O5 Sn1 W1 in #26, +1% biaxial strain in the (100) plane
functional: PBE
strain energy: 1.117 meV atom⁻¹
mean in-plane stress σ$_∥$ (positive = tensile): 1.062 GPa

CoNiIn2 in P4/mmm, -2.4% biaxial strain in the (001) plane, other dimensions held
functional: MACE-MPA-0 (machine-learned potential)
strain energy: 15.94 meV atom⁻¹
mean in-plane stress σ$_∥$ (positive = tensile): -7.413 GPa

S2 Se2 Sn1 Ti1, 2D sheet, +0.5% biaxial strain in its plane
functional: SevenNet-l3i5 (machine-learned potential)
strain energy: 0.417 meV atom⁻¹
mean normal membrane stress (tension positive): 0.338 N/m

Al3 As1 P2 in #156, -1.2% biaxial strain in the (0001) plane
functional: GFN1-xTB (tight binding)
strain energy: 2.949 meV atom⁻¹
mean in-plane stress σ$_∥$ (positive = tensile): -1.871 GPa

I1 Mg1 S2 Sc1 in #119, -0.75% biaxial strain in the (001) plane
functional: PET-MAD-S 1.6 (machine-learned potential)
strain energy: 0.553 meV atom⁻¹
mean in-plane stress σ$_∥$ (positive = tensile): -0.452 GPa

ordered Ta$_{0.5}$Nb$_{0.5}$N in #187, +1% uniaxial strain along [0001]
functional: PET-OMAD-S (machine-learned potential)
strain energy: 2.194 meV atom⁻¹
σ$_{uniaxial}$ (tensile > 0): 6.380 GPa

ordered Ge$_{0.25}$Si$_{0.75}$ in #115, -3% biaxial strain in the (100) plane
functional: PBEsol
strain energy: 22.89 meV atom⁻¹
mean in-plane stress σ$_∥$ (positive = tensile): -5.688 GPa

stibiocolumbite (SbNbO$_4$), +0.5% biaxial strain in the (001) plane
functional: PBEsol
strain energy: 0.346 meV atom⁻¹
mean in-plane stress σ$_∥$ (positive = tensile): 0.804 GPa

Sc6HgAlC2 in P4/mmm, -2.25% biaxial strain in the (001) plane, other dimensions held
functional: PET-OMat-S (machine-learned potential)
strain energy: 14.84 meV atom⁻¹
mean in-plane stress σ$_∥$ (positive = tensile): -6.023 GPa

ordered AlSb$_{0.25}$P$_{0.25}$As$_{0.5}$ in #6, -3% biaxial strain in the (001) plane
functional: PBE
strain energy: 20.90 meV atom⁻¹
mean in-plane stress σ$_∥$ (positive = tensile): -4.755 GPa

Ag1 Al1 in #187, -1.6% biaxial strain in the (0001) plane
functional: LDA
remark: doubtful
strain energy: 4.678 meV atom⁻¹

MgZnO2 in P3m1, -2.4% uniaxial strain along [11-20]
functional: PET-OMAD-S (machine-learned potential)
strain energy: 2.630 meV atom⁻¹
σ$_{uniaxial}$ (tensile > 0): -2.997 GPa